CCHCCO/Ru(10-15); rev-vdW-DF2 (remark: this method missed its lab check); formation energy relative to CH4(g), H2O(g) and H2(g) 4.36 eV